[r2SCAN] Ni2RhPd [I4/mmm]: interband ε2 (3 eV) = 12, interband ε2 (5 eV) = 4.7
[r2SCAN+rVV10] Y3BiSb2 [Immm]: interband ε2 (0.5 eV) = 3.2, interband ε2 (0.75 eV) = 0.74, interband ε2 (1 eV) = 8.1, interband ε2 (1.25 eV) = 15, interband ε2 (1.5 eV) = 14, interband ε2 (2 eV) = 12